DFT results

We ran r²SCAN on CaLaGa3S7 in P21 and found that its C11 is 92.7 GPa, its C12 is 28.0 GPa, its C13 is 28.4 GPa, its C22 is 90.2 GPa, its C23 is 46.0 GPa and its C33 is 89.2 GPa.
We ran r2SCAN+rVV10 on Cu2WSe4 in I-42m (at 300 K) and found that its lattice thermal conductivity is 4.6 W/m·K, its κ_L (isotopically pure) is 4.7 W/m·K, its lattice contribution to the thermal conductivity with 100 nm grains is 3.0 W/m·K, its lattice thermal diffusivity α_L is 2.8 mm²/s, its isochoric heat capacity Cv is 1.66 MJ/(m³ K) and its heat-capacity-weighted anharmonic linewidth-to-frequency ratio in percent is 1.1.
We ran r²SCAN on CaSc2O4 in Cmcm and found that its wavenumber of the most intense infrared band is 293 cm⁻¹, its intensity of the strongest infrared line is 2307 km/mol, its ΣI_IR is 7145 km/mol and its highest polar LO phonon frequency is 714 cm⁻¹.
When SiSe2 in I-42d (at 600 K) is calculated with r2SCAN+rVV10, the a-axis lattice thermal conductivity is 3.0 W/m·K, the b-axis lattice thermal conductivity is 3.0 W/m·K and the κ_ph ∥ c is 3.6 W/m·K.
When HgBeSe2 in I-42d is calculated with r²SCAN, the ordinary refractive index is 2.864 and the n (E ∥ c) is 2.690.
We ran r2SCAN+U on NbVO4 in C2/m (at 300 K) and found that its cubic anharmonic force as a percentage of the harmonic force at classical thermal displacements is 15, its four-phonon scattering as a percentage of all scattering of heat-carrying phonons is 5 and its tunnelling contribution as a percentage of thermal conductivity is 3.
When mobile holes (h⁺) in AuCl in I41/amd is calculated with HSE06 + spin-orbit coupling, the Seebeck coefficient S at T = 600 K and doping concentration 1e+18 cm⁻³ is 533 μV/K, the Seebeck coefficient S at T = 600 K and doping concentration 1e+19 cm⁻³ is 338 μV/K, the Seebeck coefficient S at T = 600 K and doping concentration 1e+20 cm⁻³ is 164 μV/K and the Seebeck coefficient S at T = 600 K and doping concentration 1e+21 cm⁻³ is 66 μV/K.
We ran r2SCAN+rVV10 on PuBr3-type DyCl3 (at 300 K) and found that its a-axis κ_ph within one 100 nm crystallite is 3.7 W/m·K, its lattice thermal conductivity along the b axis within a single 100 nm grain is 0.59 W/m·K and its lattice thermal conductivity along the c axis within a single 100 nm grain is 2.7 W/m·K.
When electrons in Ti2SnO6 in P-31m is calculated with HSE06 + spin-orbit coupling, the peak relaxation-time-normalized power factor at room temperature is 7.5 ×10¹⁰ W/(m K² s), the peak relaxation-time-normalized power factor at 600 K is 20 ×10¹⁰ W/(m K² s) and the peak relaxation-time-normalized power factor at 900 K is 38 ×10¹⁰ W/(m K² s).
When PdAuBi2 in P-3m1 is calculated with r²SCAN, the plasma energy ħω_p along a is 6.8 eV and the ħω_p,c is 5.3 eV.
We ran r2SCAN + spin-orbit coupling on BaZn2P2 in I4/mmm (remark: The undoped crystal's own electrons and holes change the coefficient by 10 μV/K or more up to 10¹⁸ per cm³ at 300 K, up to 10¹⁹ at 600 K and up to 10²⁰ at 900 K, and the second set's often at heavier doping and lower temperature too. Those values, of which some even have their sign reversed, hang on the gap, and on giving electrons and holes the same relaxation time. r2SCAN usually makes a gap too narrow. HSE06 gives these bands a gap of 0.53 eV) and found that its 300 K thermoelectric power (TEP) without doping is -59 μV/K, its 600 K thermoelectric power (TEP) without doping is -58 μV/K and its 900 K thermoelectric power (TEP) without doping is -50 μV/K.
When Zr4C3O in Cmmm is calculated with r²SCAN, the T_c assuming an effective Coulomb repulsion μ* of 0.10 is 1.5 K and the T_c assuming an effective Coulomb repulsion μ* of 0.16 is 0.20 K.